Simulation summary

formula; space group; case; functional; result
orthorhombic In₃AlAs₃Sb; Pmm2, no. 25; -; HSE06 hybrid DFT; "lattice constant a 4.316 Å; unit-cell parameter b 8.659 Å; lattice parameter c 6.078 Å; density 5.248 g/cm^3; ⟨d_NN⟩ 2.588 Å; smallest first-neighbour distance of arsenic 2.485 Å"
triclinic Cu₂ZnSnS₃Se; P1, no. 1; uniaxial strain ε = +2% along [010]; r2SCAN meta-GGA; "lattice constant a 5.439 Å; unit-cell parameter b 5.595 Å; lattice parameter c 6.691 Å; density 4.878 g/cm^3; ⟨d_NN⟩ 2.339 Å; smallest first-neighbour distance of tin 2.449 Å"
tetragonal Au₂AgCuIn₂; P4̄m2, no. 115; -; r2SCAN meta-GGA; "lattice constant a 4.214 Å; lattice parameter c 7.091 Å; density 10.48 g/cm^3; ⟨d_NN⟩ 2.736 Å"
monoclinic Tl₂HSBr; P2₁/m, no. 11; -; r2SCAN meta-GGA; "lattice constant a 6.611 Å; unit-cell parameter b 4.660 Å; lattice parameter c 9.399 Å; density 6.374 g/cm^3; ⟨d_NN⟩ 2.396 Å; conventional unit-cell parameter β 110.1 degrees"
rhombohedral MoBr₆; R3̄, no. 148; at 2 gigapascals; r²SCAN+rVV10; "lattice constant a 6.148 Å; lattice parameter c 16.87 Å; density 5.191 g/cm^3; ⟨d_NN⟩ 2.453 Å; smallest first-neighbour distance of molybdenum 2.453 Å; d_max from Mo to its first coordination shell 2.453 Å"
rhombohedral InBiTe₂; R3m, no. 160; -; r2SCAN meta-GGA; "lattice constant a 4.458 Å; lattice parameter c 24.76 Å; density 6.768 g/cm^3; ⟨d_NN⟩ 3.166 Å"
monoclinic PbCdSn₂Te₄; P2/m, no. 10; -; r2SCAN meta-GGA; "lattice constant a 7.732 Å; unit-cell parameter b 4.496 Å; lattice parameter c 7.788 Å; density 6.948 g/cm^3; ⟨d_NN⟩ 3.142 Å; conventional unit-cell parameter β 109.5 degrees"
tetragonal SrCaS₂; P4/mmm, no. 123; +1.5% equibiaxial strain in (001); r2SCAN meta-GGA; "lattice constant a 4.228 Å; lattice parameter c 5.860 Å; density 3.041 g/cm^3; ⟨d_NN⟩ 2.930 Å; smallest first-neighbour distance of strontium 2.930 Å; d_max from Sr to its first coordination shell 2.989 Å"